DFT results

monoclinic LaNiN3 in C2/m, no. 12 | DFT-r2SCAN | N 2p orbital occupancy per atom: 3.3 | mean energy of the filled nitrogen 2p states measured from the valence band edge: -5.66 eV